Relaxed structures from a DFT study of these cases:
- an O vacancy with added 2 H near the interface of Al2O3 on As-terminated In0.5Ga0.5As(001)
- an O vacancy near the interface of Al2O3 on As-terminated In0.5Ga0.5As(001)

They can include metastable forms and reference structures, such as a clean host or a free molecule. Learned potentials proposed many of the starting structures, and made any amorphous part.

A periodic cell (Al58As56Ga24H6In24O80, charge +2), relaxed in r2SCAN:
248
Lattice="11.849 0 0 0 11.7451 0 -0.5169 -0.4714 31.2563" pbc="T T T"
As 0.938 0.707 0.242
As 4.14 4.688 0.202
As 7.961 2.091 0.253
As 8.123 7.715 0.275
As 10.635 4.777 0.405
H 5.248 5.705 0.43
As 0.652 6.452 0.514
As 3.492 9.323 0.633
As 9.611 9.671 0.661
In 11.803 2.714 1.582
In 5.806 8.69 1.568
Ga 2.658 11.422 1.615
In 5.726 2.894 1.691
Ga 8.532 -0.027 1.756
Ga 2.622 5.667 1.912
Ga 9.008 5.884 1.867
In 11.691 8.557 1.908
As 4.119 1.247 3.026
As 10.095 1.335 3.134
As 7.392 4.361 3.131
As 4.196 7.142 3.19
As 7.276 10.118 3.234
As 1.431 4.057 3.315
As 1.408 10.074 3.315
As 10.141 7.218 3.532
Ga 8.695 2.768 4.591
Ga 2.861 2.653 4.685
In 5.72 5.658 4.7
Ga 2.818 8.575 4.682
In 11.598 11.549 4.677
In 5.667 11.6 4.651
In 11.728 5.578 4.787
Ga 8.662 8.675 4.788
As 1.448 1.204 6.148
As 7.345 1.279 6.101
As 4.194 4.12 6.179
As 10.045 4.146 6.181
As 1.478 7.103 6.182
As 7.313 7.129 6.194
As 4.144 10.076 6.161
As 10.067 10.094 6.221
In 11.696 2.682 7.6
Ga 2.818 5.608 7.601
Ga 8.701 5.646 7.632
In 5.73 8.607 7.639
In 11.689 8.563 7.624
Ga 2.782 11.493 7.649
Ga 8.693 11.563 7.603
In 5.787 2.683 7.657
As 4.183 1.204 9.132
As 10.094 1.22 9.081
As 1.444 4.16 9.076
As 7.367 4.161 9.143
As 4.165 7.066 9.081
As 10.085 7.096 9.118
As 1.438 10.006 9.138
As 7.362 10.068 9.084
Ga 2.81 2.707 10.533
Ga 8.698 8.584 10.543
Ga 8.761 2.668 10.55
In -0.169 5.585 10.556
In 5.738 5.626 10.578
Ga 2.809 8.487 10.552
In 5.803 11.492 10.601
In 11.669 11.492 10.556
As 1.425 1.26 11.987
As 7.337 7.103 12.037
As 4.237 9.917 11.997
As 7.437 1.212 12.083
As 4.17 4.134 12.082
As 10.114 4.087 12.056
As 1.452 7.004 12.059
As 10.066 10.036 12.05
Ga 2.848 11.467 13.257
Ga 8.684 5.564 13.402
In -0.204 8.485 13.414
In 5.85 2.708 13.507
In -0.127 2.664 13.575
Ga 2.782 5.541 13.575
In 5.781 8.511 13.61
Ga 8.784 11.504 13.59
As 1.435 10.084 14.686
As 4.26 1.056 14.76
As 10.061 6.95 14.863
As 7.366 4.231 15.036
As 4.125 7.014 15.089
As 7.437 10.008 15.078
As 10.167 1.238 15.177
As 1.478 4.02 15.171
Ga 2.761 8.739 16.209
Ga 2.989 2.328 16.373
Ga 8.707 8.335 16.388
In 0.08 11.457 16.442
Ga 8.725 2.807 16.53
In 11.562 5.511 16.456
In 5.725 11.452 16.451
In 5.649 5.495 16.628
As 0.81 7.726 17.473
As 10.785 9.315 17.526
As 2.208 0.339 17.924
H 8.431 0.273 17.875
As 7.321 1.304 17.888
As 4.519 3.428 17.869
As 3.925 10.118 17.894
As 7.252 7.12 18
As 9.978 4.377 18.188
H 1.073 7.703 18.962
H 10.726 9.436 19.016
Al 2.888 4.066 19.42
Al 5.837 8.537 19.394
O 9.644 -0.283 19.744
O 1.275 4.747 19.717
H 6.24 5.502 19.724
Al -0.216 3.731 19.837
Al 8.834 6.017 19.76
O 0.02 1.934 19.92
O 6.739 9.905 20.014
Al 1.61 1.081 20.177
O 9.512 7.519 20.221
O 4.557 0.523 20.323
Al 7.468 1.84 20.346
Al 10.396 1.051 20.504
O 9.168 2.368 20.519
O 2.674 2.553 20.478
O 3.628 5.277 20.542
Al 8.317 10.687 20.513
Al 4.451 2.17 20.66
O 6.083 2.895 20.699
Al 5.248 5.937 20.858
O 5.11 7.743 20.85
Al 5.669 11.116 20.866
Al 1.974 5.928 21.031
O 7.235 0.254 21.138
O 1.252 -0.048 21.402
O 8.587 5.119 21.389
O 2.501 7.597 21.388
O 11.07 3.974 21.527
O 0.274 6.496 21.658
Al 9.986 8.274 21.671
Al 9.281 3.501 21.928
O -0.245 9.042 21.919
O 9.105 9.862 21.859
Al 3.889 8.548 22.057
O 4.711 10.195 22.076
O 10.534 0.756 22.271
O 6.132 5.341 22.348
O 4.309 2.855 22.404
Al 6.098 3.51 22.416
Al 1.047 7.92 22.445
O 1.876 4.851 22.498
Al 0.723 10.489 22.473
O 7.743 2.7 22.566
Al 0.083 5.062 22.636
Al 7.866 6.026 22.832
Al 2.665 3.357 22.879
O 9.261 7.23 22.958
O 2.07 9.445 23.007
Al 9.733 10.855 23.212
O 1.194 2.505 23.347
Al 11.355 1.909 23.355
O 10.057 3.109 23.605
O 5.861 0.886 23.668
O 4.077 7.804 23.7
Al 4.775 11.098 23.656
Al 7.474 1.565 23.929
O 11.421 10.786 23.861
O 8.48 0.103 23.969
O 1.192 7.429 24.147
O 3.528 0.618 24.163
O 6.047 3.293 24.243
O 7.063 7.176 24.183
O 8.263 4.947 24.292
O 11.396 5.256 24.328
Al 4.629 2.05 24.449
O 6.138 10.172 24.413
O 9.051 9.516 24.509
O 3.207 3.4 24.644
Al 8.786 7.788 24.6
Al 2.593 8.636 24.629
Al 5.379 7.279 24.766
Al 9.896 4.384 24.875
O 3.766 10.052 24.887
O -0.112 1.477 25.047
Al 7.741 10.556 24.991
Al 6.653 4.72 25.088
Al 1.46 2.452 25.258
O 5.097 5.582 25.277
Al 0.774 6.162 25.347
Al -0.16 -0.227 25.443
Al 3.011 -0.216 25.716
O 7.873 1.746 25.744
Al 3.592 4.715 25.843
O 2.444 5.979 25.94
O 9.55 7.041 25.942
O 1.349 10.805 25.94
Al 5.34 9.939 26.033
O 2.432 1.383 26.307
O 4.938 2.065 26.254
O 0.947 3.764 26.262
O 5.328 8.173 26.303
O 9.82 3.53 26.413
O 2.248 8.51 26.372
O 10.265 0.074 26.49
Al 9.51 1.729 26.566
O 7.139 10.32 26.623
O 6.821 4.16 26.724
Al 6.559 2.394 26.761
O 0.269 6.788 26.925
O 4.425 11.21 26.898
Al 10.546 7.622 27.259
O 11.134 9.316 27.28
Al 1.126 9.619 27.374
O 3.494 3.927 27.464
Al 2.12 7.038 27.512
Al 3.489 2.11 27.561
Al 1.093 3.724 28.002
Al 5.199 7.678 28.037
Al 10.612 10.884 28.017
O 3.829 6.582 28.246
O 9.368 1.986 28.335
Al 9.681 3.763 28.284
Al 6.753 4.913 28.327
Al 7.699 10.064 28.295
O 6.894 2.076 28.424
O 6.588 6.647 28.407
O 8.427 8.51 28.375
O 0.459 11.208 28.366
O 1.845 2.197 28.643
O 11.336 4.163 28.68
O 8.456 4.965 28.748
O 1.67 5.369 28.708
O 1.75 8.504 28.695
Al 4.749 11.285 28.669
O 10.329 6.809 28.85
O 4.699 9.219 28.767
O 9.048 11.164 28.766
O 4.452 1.405 28.911
Al 3.623 4.953 28.996
O 6.542 11.223 29.027
Al 8.435 6.904 29.11
Al 7.995 0.859 29.212
O 5.428 4.162 29.204
O 2.973 11.091 29.199
Al 1.549 0.515 29.372
Al -0.102 5.788 29.358
Al 3.062 9.323 29.595
Al 5.671 2.422 29.712
H 9.53 9.399 30.49

A periodic cell (Al58As56Ga24H6In24O80, charge +2), relaxed in r2SCAN:
248
Lattice="11.849 0 0 0 11.7451 0 -0.5169 -0.4714 31.2563" pbc="T T T"
As 0.937 0.703 0.234
As 4.134 4.68 0.196
As 7.959 2.085 0.256
As 8.121 7.714 0.267
As 10.627 4.761 0.397
H 5.243 5.695 0.431
As 0.642 6.438 0.512
As 3.486 9.316 0.628
As 9.609 9.667 0.662
In 11.795 2.702 1.585
In 5.798 8.683 1.572
Ga 2.649 11.412 1.615
In 5.719 2.883 1.696
Ga 8.528 11.708 1.764
Ga 2.615 5.654 1.911
Ga 9 5.873 1.859
In 11.683 8.543 1.911
As 4.109 1.235 3.028
As 10.09 1.324 3.14
As 7.385 4.353 3.131
As 4.187 7.13 3.191
As 7.27 10.107 3.237
As 1.422 4.046 3.316
As 1.399 10.064 3.316
As 10.13 7.204 3.53
Ga 8.686 2.757 4.596
Ga 2.851 2.64 4.69
In 5.71 5.645 4.705
Ga 2.808 8.563 4.686
In 11.588 11.533 4.686
In 5.657 11.586 4.656
In 11.717 5.564 4.791
Ga 8.654 8.659 4.793
As 7.335 1.266 6.104
As 1.438 1.191 6.154
As 4.184 4.107 6.184
As 10.035 4.134 6.186
As 1.466 7.09 6.186
As 7.304 7.116 6.199
As 4.133 10.062 6.166
As 10.056 10.077 6.229
In 11.684 2.667 7.607
Ga 2.805 5.594 7.608
Ga 8.691 5.632 7.64
In 11.678 8.545 7.637
In 5.72 8.593 7.646
Ga 8.679 11.548 7.612
In 5.776 2.666 7.665
Ga 2.77 11.477 7.657
As 4.17 1.187 9.14
As 10.082 1.204 9.086
As 1.432 4.145 9.083
As 7.357 4.146 9.148
As 4.154 7.052 9.085
As 10.075 7.076 9.132
As 1.428 9.989 9.147
As 7.346 10.055 9.096
Ga 2.796 2.689 10.543
Ga 8.75 2.652 10.557
In 5.723 5.609 10.583
In 11.669 5.562 10.575
Ga 2.8 8.469 10.565
Ga 8.689 8.572 10.555
In 5.781 11.471 10.619
In 11.654 11.473 10.565
As 1.411 1.24 11.996
As 7.322 7.086 12.039
As 4.215 9.898 12.025
As 7.42 1.2 12.085
As 4.156 4.117 12.09
As 10.106 4.056 12.074
As 1.448 6.983 12.069
As 10.056 10.019 12.062
Ga 2.817 11.448 13.286
Ga 8.676 5.551 13.402
In -0.204 8.467 13.424
In 5.834 2.692 13.516
In -0.135 2.628 13.602
Ga 2.772 5.517 13.595
In 5.774 8.488 13.629
Ga 8.764 11.495 13.594
As 1.404 10.069 14.723
As 4.239 1.045 14.772
As 10.053 6.936 14.849
As 7.356 4.218 15.037
As 4.115 6.993 15.113
As 7.441 9.986 15.077
As 10.166 1.188 15.198
As 1.468 3.993 15.195
Ga 2.718 8.699 16.231
Ga 2.959 2.283 16.406
In 11.565 5.532 16.445
Ga 8.882 8.447 16.392
In 5.709 11.418 16.432
Ga 8.721 2.777 16.502
In -0.048 11.288 16.527
In 5.668 5.492 16.646
As 0.751 7.744 17.49
H 8.41 0.248 17.848
As 2.151 0.307 17.928
As 7.306 1.284 17.861
As 4.517 3.407 17.886
As 10.719 9.294 17.89
As 3.914 10.098 17.895
As 7.275 7.203 17.954
As 9.957 4.372 18.174
H 1.166 7.559 18.936
Al 2.883 4.079 19.411
H 9.922 7.981 19.43
Al 5.812 8.583 19.357
O 9.623 -0.217 19.733
O 1.276 4.77 19.714
Al 8.672 5.918 19.698
Al -0.225 3.765 19.832
H 6.374 5.506 19.794
O 0.022 1.969 19.929
O 6.744 9.926 20.009
Al 1.614 1.104 20.179
O 9.607 7.44 20.218
O 4.562 0.551 20.318
Al 7.474 1.843 20.291
Al 10.396 1.095 20.497
O 9.157 2.403 20.523
O 2.67 2.58 20.494
O 3.65 5.305 20.507
Al 8.313 10.729 20.491
Al 4.469 2.209 20.61
O 6.117 2.913 20.691
Al 5.273 5.947 20.849
O 5.138 7.749 20.832
Al 5.67 11.141 20.858
Al 1.989 5.954 21.01
O 7.236 0.281 21.137
O 1.255 -0.008 21.424
O 8.57 5.157 21.383
O 2.525 7.615 21.389
O 11.058 4.019 21.519
O 0.284 6.527 21.659
Al 10.03 8.304 21.729
O 9.129 9.87 21.814
Al 9.277 3.526 21.934
O -0.221 9.057 21.926
Al 3.926 8.551 22.046
O 4.721 10.207 22.067
O 10.527 0.778 22.264
O 4.327 2.878 22.377
Al 6.102 3.512 22.414
O 6.125 5.351 22.357
Al 1.081 7.939 22.449
O 1.894 4.873 22.474
Al 0.743 10.515 22.481
O 7.755 2.742 22.598
Al 0.102 5.081 22.628
Al 2.676 3.366 22.84
Al 7.839 6.034 22.843
O 9.248 7.243 22.923
O 2.078 9.465 23.013
Al 9.742 10.899 23.18
Al 11.365 1.927 23.347
O 1.196 2.538 23.327
O 10.073 3.131 23.601
Al 4.781 11.112 23.647
O 5.865 0.9 23.664
O 4.094 7.818 23.694
Al 7.475 1.583 23.931
O 11.421 10.806 23.85
O 8.483 0.121 23.953
O 1.211 7.44 24.145
O 3.531 0.63 24.154
O 6.041 3.301 24.246
O 7.068 7.205 24.166
O 8.266 4.97 24.299
O 11.405 5.278 24.318
Al 4.63 2.061 24.448
O 6.147 10.186 24.401
O 9.057 9.53 24.464
O 3.213 3.41 24.623
Al 8.787 7.806 24.586
Al 2.609 8.651 24.629
Al 5.388 7.289 24.766
Al 9.908 4.399 24.874
O 3.779 10.066 24.881
O -0.089 1.487 25.03
Al 7.752 10.569 24.972
Al 6.657 4.713 25.097
Al 1.476 2.471 25.24
O 5.112 5.593 25.278
Al 0.788 6.173 25.342
Al -0.151 -0.211 25.435
Al 3.019 -0.203 25.71
O 7.872 1.75 25.747
Al 3.599 4.722 25.833
O 2.457 5.991 25.934
O 9.564 7.064 25.919
O 1.357 10.813 25.927
Al 5.354 9.953 26.024
O 0.957 3.78 26.248
O 2.438 1.397 26.297
O 4.94 2.072 26.252
O 5.339 8.187 26.299
O 9.823 3.54 26.41
O 2.264 8.522 26.37
O 10.274 0.093 26.481
Al 9.508 1.742 26.568
O 7.159 10.326 26.606
O 6.826 4.159 26.731
Al 6.559 2.393 26.769
O 0.277 6.803 26.914
O 4.435 11.22 26.892
Al 10.551 7.636 27.251
O 11.141 9.331 27.269
Al 1.135 9.631 27.367
O 3.498 3.936 27.457
Al 2.127 7.049 27.51
Al 3.492 2.118 27.558
Al 1.101 3.735 27.99
Al 5.204 7.688 28.034
Al 10.621 10.899 28.009
O 3.836 6.592 28.243
O 9.37 1.996 28.335
Al 9.686 3.771 28.29
Al 6.757 4.921 28.331
Al 7.712 10.069 28.281
O 6.896 2.08 28.431
O 6.593 6.656 28.4
O 8.441 8.513 28.358
O 0.469 11.221 28.353
O 1.849 2.207 28.634
O 11.344 4.172 28.67
O 8.462 4.976 28.745
O 1.675 5.381 28.698
O 1.752 8.514 28.69
Al 4.754 11.289 28.665
O 10.338 6.815 28.838
O 4.702 9.228 28.764
O 9.057 11.172 28.758
O 4.455 1.41 28.907
Al 3.628 4.96 28.992
O 6.551 11.223 29.013
Al 8.443 6.912 29.106
Al 7.996 0.86 29.216
O 5.431 4.169 29.202
O 2.977 11.097 29.194
Al 1.555 0.524 29.369
Al -0.095 5.795 29.354
Al 3.065 9.33 29.594
Al 5.669 2.428 29.718
H 9.534 9.402 30.494

A periodic cell (Al58As56Ga24H6In24O80, charge +2), relaxed in HSE06:
248
Lattice="11.849 0 0 0 11.7451 0 -0.5169 -0.4714 31.2563" pbc="T T T"
As 0.939 0.707 0.226
As 4.147 4.684 0.177
As 7.963 2.087 0.254
As 8.127 7.731 0.268
As 10.636 4.755 0.366
H 5.249 5.706 0.409
As 0.636 6.436 0.482
As 3.478 9.308 0.632
As 9.614 9.667 0.661
In 11.801 2.706 1.572
In 5.798 8.693 1.563
Ga 2.656 11.42 1.607
In 5.714 2.883 1.687
Ga 9.007 5.868 1.835
Ga 8.534 11.711 1.76
Ga 2.616 5.661 1.883
In 11.694 8.54 1.89
As 4.118 1.236 3.022
As 10.1 1.329 3.127
As 7.386 4.35 3.112
As 4.195 7.13 3.169
As 7.271 10.111 3.222
As 1.421 4.057 3.294
As 1.399 10.064 3.301
As 10.142 7.199 3.505
Ga 8.692 2.759 4.586
In 5.664 11.585 4.649
Ga 2.849 2.648 4.676
In 5.714 5.646 4.687
Ga 2.815 8.562 4.673
In 11.593 11.534 4.673
In 11.724 5.57 4.778
Ga 8.664 8.659 4.772
As 1.433 1.198 6.138
As 7.337 1.267 6.094
As 4.19 4.111 6.17
As 10.049 4.137 6.173
As 1.468 7.092 6.176
As 7.309 7.118 6.175
As 4.146 10.059 6.157
As 10.064 10.077 6.214
In 11.69 2.674 7.605
Ga 2.809 5.596 7.604
Ga 8.699 5.637 7.621
In 5.74 8.592 7.637
In 11.689 8.554 7.626
Ga 2.772 11.484 7.637
Ga 8.684 11.547 7.604
In 5.773 2.663 7.652
As 4.169 1.185 9.127
As 10.094 1.202 9.08
As 1.433 4.146 9.09
As 7.355 4.151 9.12
As 4.174 7.053 9.073
As 10.088 7.083 9.115
As 1.433 10.003 9.133
As 7.351 10.06 9.098
Ga 8.737 2.651 10.531
Ga 2.828 8.494 10.542
Ga 8.718 8.582 10.55
Ga 2.796 2.678 10.553
In 5.721 5.587 10.571
In 11.673 5.581 10.571
In 5.757 11.458 10.612
In 11.673 11.487 10.567
As 1.427 1.223 12.027
As 10.102 4.054 12.04
As 1.485 7.007 12.029
As 7.305 7.102 12.005
As 7.376 1.214 12.055
As 4.18 4.091 12.095
As 4.216 9.899 12.055
As 10.098 10.018 12.073
Ga 8.647 5.553 13.329
In -0.055 8.547 13.432
Ga 2.836 11.444 13.368
Ga 8.732 11.511 13.525
In -0.142 2.643 13.58
In 5.785 2.621 13.574
Ga 2.806 5.545 13.555
In 5.777 8.461 13.64
As 10.144 6.895 14.718
As 4.197 1.03 14.917
As 1.455 10.112 14.892
As 7.319 4.255 15.016
As 10.103 1.196 15.108
As 1.482 4.059 15.104
As 4.107 6.994 15.145
As 7.383 10.042 15.063
Ga 9.217 8.71 15.952
Ga 2.719 2.302 16.445
Ga 8.664 2.756 16.4
In -0.185 5.595 16.394
Ga 2.831 8.732 16.418
In -0.082 -0.247 16.577
In 5.517 5.329 16.629
In 5.569 11.295 16.624
As 0.735 7.802 17.505
H 8.424 0.248 17.811
As 7.299 1.26 17.801
As 10.682 9.333 17.787
As 1.99 0.501 17.885
As 4.407 3.294 17.902
As 10.079 4.34 18.067
As 4.175 9.742 18.209
As 6.718 6.289 18.825
H 0.971 7.55 18.979
Al 2.832 4.073 19.433
H 9.997 8.058 19.383
Al 5.807 8.451 19.418
Al 8.974 5.927 19.526
O 9.586 -0.245 19.752
O 1.245 4.789 19.752
Al -0.254 3.787 19.864
O 6.783 9.808 20.04
O -0.059 2.026 20.074
Al 1.535 1.155 20.155
Al 7.441 1.775 20.203
O 9.703 7.472 20.153
O 4.571 0.597 20.287
Al 10.356 1.064 20.514
Al 4.488 2.249 20.547
O 9.106 2.368 20.528
O 3.639 5.315 20.495
Al 8.274 10.693 20.505
O 2.628 2.626 20.645
O 6.177 2.94 20.669
Al 5.589 11.066 20.732
Al 5.241 6.023 20.776
H 7.672 4.762 20.942
Al 1.976 5.961 21.038
O 5.092 7.774 21.002
O 7.164 0.239 21.071
O 8.535 5.059 21.296
O 1.177 0.003 21.39
O 2.484 7.615 21.417
O 10.965 4.092 21.534
O 0.257 6.522 21.703
Al 10.023 8.307 21.718
O 9.129 9.86 21.824
O -0.238 9.051 21.944
Al 9.319 3.36 22.001
Al 3.869 8.586 22.085
O 4.672 10.244 22.054
O 6.197 5.319 22.204
O 10.46 0.783 22.289
O 4.369 2.872 22.345
Al 6.096 3.462 22.42
O 1.884 4.851 22.468
Al 1.058 7.933 22.478
Al 0.732 10.517 22.463
O 7.763 2.732 22.659
Al 2.657 3.288 22.665
Al 0.104 5.062 22.653
Al 7.776 6.061 22.883
O 9.187 7.212 22.865
O 2.061 9.47 23.016
Al 9.732 10.894 23.187
O 1.182 2.531 23.278
Al 11.396 1.864 23.361
O 10.107 3.082 23.64
Al 4.778 11.132 23.623
O 5.861 0.914 23.709
O 4.045 7.832 23.734
O 11.416 10.826 23.847
O 8.465 0.095 23.973
Al 7.47 1.559 23.971
O 3.524 0.64 24.139
O 6.017 3.336 24.241
O 7.035 7.178 24.182
O 1.18 7.458 24.174
O 8.264 4.966 24.28
O 11.393 5.273 24.333
Al 4.61 2.077 24.447
O 9.037 9.502 24.443
O 6.125 10.17 24.383
O 3.195 3.394 24.566
Al 8.777 7.786 24.572
Al 2.587 8.666 24.646
Al 5.34 7.293 24.785
Al 9.913 4.379 24.883
O 3.768 10.083 24.877
O -0.018 1.472 25.027
Al 7.727 10.534 24.952
Al 6.643 4.72 25.108
Al 1.526 2.487 25.192
O 5.09 5.59 25.262
Al -0.132 -0.208 25.443
Al 0.781 6.17 25.359
Al 3.023 -0.191 25.701
O 7.866 1.759 25.763
Al 3.562 4.703 25.794
O 2.455 6.003 25.932
O 9.573 7.071 25.898
O 1.367 10.809 25.932
Al 5.333 9.956 26.009
O 4.936 2.098 26.248
O 0.988 3.792 26.212
O 2.453 1.407 26.285
O 5.328 8.193 26.308
O 9.815 3.536 26.421
O 2.258 8.527 26.383
O 10.293 0.125 26.481
Al 9.491 1.75 26.597
O 7.145 10.312 26.586
O 6.828 4.173 26.733
Al 6.549 2.409 26.775
O 0.271 6.804 26.93
O 4.437 11.228 26.883
Al 10.54 7.649 27.246
O 11.138 9.342 27.259
O 3.485 3.941 27.437
Al 1.134 9.635 27.376
Al 2.131 7.056 27.512
Al 3.49 2.124 27.552
Al 1.116 3.74 27.957
Al 5.196 7.697 28.043
Al 10.624 10.911 28.001
Al 9.685 3.777 28.32
Al 6.753 4.934 28.335
O 3.832 6.601 28.25
O 8.445 8.517 28.337
Al 7.712 10.071 28.257
O 9.362 2.005 28.355
O 6.892 2.083 28.43
O 6.586 6.667 28.405
O 0.47 11.22 28.351
O 1.85 2.21 28.618
O 11.355 4.18 28.635
O 8.455 4.987 28.745
O 1.681 5.382 28.682
O 1.751 8.52 28.694
O 9.052 11.178 28.73
Al 4.752 11.289 28.653
O 10.328 6.821 28.825
O 4.698 9.237 28.768
O 4.454 1.413 28.897
Al 3.622 4.961 28.973
O 6.552 11.222 28.994
Al 8.441 6.925 29.107
Al 7.98 0.854 29.215
O 5.426 4.17 29.186
O 2.979 11.103 29.19
Al -0.09 5.804 29.315
Al 1.558 0.53 29.362
Al 3.062 9.338 29.598
Al 5.663 2.432 29.712
H 9.521 9.415 30.49

A periodic cell (Al58As56Ga24H6In24O80), relaxed in HSE06:
248
Lattice="11.849 0 0 0 11.7451 0 -0.5169 -0.4714 31.2563" pbc="T T T"
As 0.954 0.736 0.222
As 7.957 2.116 0.203
As 4.158 4.718 0.17
As 8.125 7.729 0.267
As 10.642 4.788 0.374
H 5.255 5.749 0.391
As 0.642 6.464 0.472
As 3.485 9.331 0.614
As 9.605 9.675 0.651
In 11.809 2.735 1.567
In 5.803 8.709 1.555
Ga 2.669 11.445 1.597
Ga 8.532 -0.007 1.731
In 5.724 2.919 1.653
Ga 9.011 5.892 1.848
Ga 2.623 5.692 1.872
In 11.693 8.565 1.884
As 4.132 1.271 3.012
As 10.096 1.354 3.112
As 7.387 4.37 3.111
As 4.197 7.159 3.169
As 7.27 10.142 3.212
As 1.428 4.089 3.292
As 1.404 10.091 3.291
As 10.148 7.23 3.511
Ga 8.693 2.781 4.587
In 5.667 11.615 4.649
Ga 2.856 2.677 4.674
In 5.718 5.673 4.688
Ga 2.814 8.592 4.676
In 11.595 11.564 4.666
In 11.728 5.596 4.787
Ga 8.662 8.69 4.775
As 1.432 1.231 6.134
As 7.336 1.296 6.1
As 4.192 4.142 6.171
As 10.048 4.161 6.175
As 1.469 7.124 6.183
As 7.305 7.148 6.18
As 4.146 10.09 6.158
As 10.065 10.111 6.211
In 11.689 2.7 7.62
Ga 2.813 5.627 7.618
Ga 8.695 5.662 7.637
In 11.682 8.586 7.637
Ga 2.769 11.516 7.646
Ga 8.685 11.574 7.617
In 5.773 2.698 7.665
In 5.732 8.618 7.653
As 4.168 1.217 9.131
As 10.09 1.232 9.093
As 1.433 4.179 9.093
As 7.35 4.181 9.139
As 4.165 7.085 9.095
As 10.081 7.113 9.119
As 1.421 10.042 9.138
As 7.354 10.082 9.102
Ga 2.796 2.712 10.57
Ga 8.735 2.678 10.566
In -0.173 5.62 10.584
In 5.723 5.627 10.609
Ga 2.806 8.532 10.568
Ga 8.704 8.598 10.582
In 5.771 11.497 10.621
In 11.657 11.511 10.599
As 1.417 1.26 12.033
As 10.104 4.103 12.044
As 7.309 7.126 12.046
As 4.22 9.941 12.042
As 7.393 1.219 12.083
As 4.172 4.121 12.106
As 1.446 7.067 12.056
As 10.081 10.039 12.095
Ga 8.669 5.578 13.402
Ga 2.843 11.483 13.368
In -0.127 8.562 13.512
In 5.797 2.644 13.586
In -0.157 2.682 13.596
Ga 2.786 5.595 13.559
Ga 8.72 11.493 13.607
In 5.767 8.525 13.665
As 10.056 6.991 14.825
As 4.185 1.082 14.915
As 1.476 10.131 14.877
As 7.33 4.242 15.018
As 10.1 1.235 15.127
As 1.435 4.147 15.099
As 4.118 7.013 15.116
As 7.363 10.046 15.137
Ga 2.79 2.485 16.419
In 11.528 5.571 16.442
Ga 8.707 8.344 16.375
Ga 2.848 8.73 16.405
In 0.035 -0.114 16.537
Ga 8.69 2.798 16.486
In 5.526 11.319 16.638
In 5.676 5.521 16.671
As 0.764 7.759 17.494
As 10.773 9.376 17.482
H 8.385 0.245 17.822
As 7.272 1.275 17.823
As 2.095 0.645 17.852
As 4.503 3.439 17.859
As 7.4 7.013 18.008
As 10.027 4.314 18.15
As 4.135 9.735 18.226
H 0.915 7.668 18.994
H 10.632 9.424 18.97
Al 5.905 8.435 19.269
Al 2.895 4.047 19.445
O 9.606 -0.279 19.738
O 1.299 4.751 19.733
H 6.269 5.398 19.669
Al 8.917 5.97 19.715
Al -0.205 3.745 19.835
O 6.787 9.814 19.99
O -0.035 1.976 20.061
Al 1.558 1.127 20.152
Al 7.446 1.784 20.244
O 9.605 7.456 20.212
O 4.514 0.521 20.341
Al 10.356 1.044 20.51
O 9.125 2.35 20.507
Al 8.288 10.663 20.496
O 3.659 5.251 20.571
Al 4.475 2.157 20.672
O 2.666 2.599 20.677
O 6.11 2.867 20.696
Al 5.61 11.025 20.706
Al 5.313 5.863 20.817
O 5.235 7.647 20.845
O 7.168 0.216 21.056
Al 2.019 5.931 21.05
O 1.204 -0.048 21.355
O 8.591 5.096 21.351
O 2.559 7.606 21.403
O 11.039 4.046 21.5
O 0.335 6.515 21.649
Al 9.988 8.267 21.648
O 9.105 9.85 21.84
Al 9.278 3.487 21.898
O -0.253 9.031 21.915
Al 4.041 8.457 21.975
O 4.73 10.147 22.026
O 10.489 0.718 22.272
O 6.173 5.296 22.341
O 4.38 2.806 22.439
Al 6.146 3.47 22.414
Al 1.081 7.946 22.435
Al 0.69 10.499 22.442
O 1.881 4.819 22.485
O 7.774 2.687 22.599
Al 0.102 5.078 22.605
Al 2.653 3.265 22.677
Al 7.891 5.984 22.785
O 9.223 7.23 22.929
O 1.989 9.476 23.051
Al 9.724 10.85 23.188
Al 11.37 1.87 23.31
O 1.198 2.458 23.276
O 10.096 3.083 23.562
Al 4.789 11.081 23.591
O 5.88 0.863 23.698
O 4.102 7.815 23.672
Al 7.485 1.547 23.928
O 11.401 10.793 23.855
O 8.471 0.073 23.971
O 3.539 0.604 24.107
O 1.231 7.387 24.122
O 7.057 7.079 24.236
O 6.077 3.293 24.255
O 8.312 4.928 24.252
O 11.405 5.255 24.301
Al 4.624 2.06 24.379
O 6.127 10.122 24.373
O 9.026 9.482 24.488
O 3.18 3.377 24.568
Al 8.773 7.754 24.581
Al 2.594 8.643 24.578
Al 9.926 4.344 24.819
Al 5.361 7.262 24.761
O 3.769 10.054 24.857
Al 7.719 10.52 24.95
O -0.084 1.49 25.012
Al 6.668 4.777 25.021
Al 1.503 2.474 25.167
O 5.071 5.566 25.242
Al 0.805 6.129 25.318
Al -0.142 -0.203 25.413
Al 3.018 -0.207 25.658
O 7.894 1.752 25.728
Al 3.574 4.68 25.77
O 2.469 5.98 25.932
O 9.553 7.061 25.937
O 1.355 10.825 25.935
Al 5.319 9.934 25.988
O 2.438 1.392 26.249
O 4.929 2.087 26.21
O 0.977 3.782 26.196
O 5.312 8.17 26.29
O 2.241 8.519 26.328
O 9.842 3.525 26.378
O 10.299 0.1 26.478
Al 9.518 1.736 26.542
O 7.117 10.314 26.587
Al 6.557 2.445 26.676
O 6.838 4.208 26.669
O 0.293 6.773 26.901
O 4.418 11.212 26.862
Al 10.582 7.617 27.218
O 11.143 9.316 27.262
Al 1.135 9.628 27.339
O 3.48 3.926 27.422
Al 3.497 2.11 27.495
Al 2.145 7.056 27.462
Al 1.117 3.727 27.938
Al 5.204 7.687 28.022
Al 10.618 10.888 27.985
Al 9.688 3.78 28.236
O 3.832 6.598 28.239
O 9.367 2.008 28.309
O 6.892 2.106 28.347
Al 6.76 4.923 28.281
Al 7.684 10.089 28.257
O 6.59 6.654 28.393
O 8.39 8.539 28.402
O 0.46 11.197 28.364
O 1.842 2.193 28.59
O 11.349 4.171 28.621
Al 4.748 11.302 28.622
O 8.462 4.978 28.713
O 1.683 5.356 28.684
O 1.773 8.517 28.655
O 9.044 11.186 28.713
O 10.334 6.822 28.81
O 4.712 9.23 28.753
O 4.448 1.417 28.863
Al 3.618 4.954 28.943
O 6.54 11.257 28.984
Al 7.989 0.889 29.146
Al 8.434 6.919 29.079
O 5.429 4.173 29.154
O 2.986 11.103 29.182
Al 1.557 0.523 29.335
Al -0.088 5.792 29.297
Al 5.678 2.432 29.637
Al 3.074 9.335 29.568
H 9.509 9.414 30.479
